{"compound": "clean Ru(0001)", "system": "Cl atom (bonded to 3 Ru of the surface) of reacted AlMeCl2 (split into CH3AlCl (on Ru) and Cl (on Ru)), 0.99 nm⁻² coverage", "method": "RPBE ΔSCF on r²SCAN+rVV10 geometries", "remark": "its lab check passed, but had no case like this; other products may be lower", "Cl 2p3/2 core-electron binding energy (CEBE) from EF on a scale anchored to one measured line [eV]": 198.90}
{"compound": "θ-CuAl₂ (112)[1-10] STGB containing S substituted for Al", "system": "number of solute atoms per unit GB area = 1.21 nm⁻²", "method": "r²SCAN + Landauer transport", "remark": "this method missed its lab check on pure metals' clean boundaries; may include another fault beside the boundary; a lower structure may exist; may not be converged", "segregation-induced change in GB specific resistance [fΩ m²]": 0.172, "RA product [fΩ m²]": 0.760, "mean electron reflection probability [%]": 43.1, "Landauer conductance divided by cross-sectional area [×10¹⁵ S/m²]": 0.5664}
{"compound": "the gas-phase ligand exchange Rh(Me-amd)(CO)2 + BH3 → RhH(CO)2 + BH2N(C(CH3)(NCH3))(CH3)", "system": "Me-amd: N,N'-dimethylacetamidinate", "method": "ωB97X-D3(BJ)", "reaction entropy change ΔS at 298 K and a pressure of 1 bar [J/(mol K)]": 47.5, "change in zero-point energy on reaction [kJ/mol]": 4.7}
{"compound": "L12 ZrIr3", "space_group": "Pm-3m", "system": "r2SCAN structure", "method": "PBEsol + Boltzmann transport with a constant mean free path", "remark": "the same calculation in r2SCAN missed its lab check", "ordinary RH at 295 K (low-field limit, negative if electron-like) [×10⁻¹⁰ m³/C]": 1.65}
{"compound": "free pair of neutral zinc and cesium atoms", "system": "zero of energy at infinitely separated atoms, lowest electronic state obtained", "method": "scalar-relativistic r²SCAN", "remark": "not checked against measurements", "E_int at R = 0.3 Å [eV]": 9809.6, "E_int at R = 0.35 Å [eV]": 6614.2, "E_int at R = 0.4 Å [eV]": 4644.6, "E_int at R = 0.45 Å [eV]": 3267.1, "E_int at R = 0.5 Å [eV]": 2345.7, "E_int at R = 0.6 Å [eV]": 1305.2}
{"compound": "wurtzite ZnO", "space_group": "P63mc", "system": "vacancy of O next to a vacancy of Zn, charge +1, spin 1/2, about C1 symmetry", "method": "HSE", "total oxygen spin population [electrons]": 0.98, "total zinc spin population [electrons]": 0.02}
{"compound": "6.25 cat.% Mo-doped tetragonal ZrO₂ (P42/nmc) with compensating vacancies on 3.12% of cation sites", "system": "0 GPa, Zr₂₉Mo₂O₆₄ quasirandom supercell, single configuration", "method": "r²SCAN", "remark": "the same calculation in r2SCAN+rVV10 missed its lab check; the tetragonal cell is distorted, and is tetragonal only on average", "mean static dielectric constant at fixed strain": 41.8, "lowest principal static dielectric constant at constant strain": 22.4, "intermediate principal value of the clamped static dielectric tensor": 48.4, "highest principal component of the static clamped-strain permittivity": 54.5}
{"compound": "outward diffusion of O at the Si-terminated NbSi2(10-12) surface", "system": "1.0 O atoms/nm², from its most stable site up to 2.15 Å deep to that on the surface", "method": "rev-vdW-DF2", "remark": "not checked against measurements; only for the fall into a nearer minimum, so the whole way out may be far slower; the saddle leads to a state with a displaced host atom", "pre-exponential factor at 300 °C [s⁻¹]": 5.1e+12}
{"compound": "sphalerite-structure AlN:Sc (33.3 at.% of cations)", "system": "0 GPa, Al₃₂Sc₁₆N₄₈ quasirandom supercell, single configuration", "method": "GGA-PBEsol", "remark": "not checked against measurements", "total energy relative to the wurtzite structure [meV per formula unit]": 50.6}
{"compound": "zinc blende Zn0.67Mg0.33O with Ge on 2.08% of the cation sites and compensating vacancies on 2.08% of the cation sites", "system": "stress-free, one quasi-random Zn30Mg16GeO48 cell", "method": "HSE06 on r²SCAN+rVV10 geometries", "remark": "not checked against measurements", "E_VBM − E_VBM(wurtzite), aligned at the anions [eV]": 0.04, "conduction band minimum relative to that of the wurtzite phase, anion-aligned [eV]": -0.14}
{"compound": "o-Hf₀.₇₅Zr₀.₂₅O₂ (Pca2₁, polar)", "system": "0 GPa, Hf₂₄Zr₈O₆₄ quasirandom supercell, single configuration", "method": "r²SCAN", "lattice parameter a [Å]": 5.257, "b lattice parameter [Å]": 5.040, "unit-cell parameter c [Å]": 5.069}
{"compound": "GaN(10-10) with all Ga on-top sites singly occupied by OH and all N on-top sites by H", "system": "band of the O-H stretch of weakly hydrogen-bonded OH bonded to Ga (6 modes per cell), A_cell = 1.0 nm²", "method": "rev-vdW-DF2", "remark": "not checked against measurements", "infrared band strength per cell for out-of-plane polarisation [km/mol]": 57}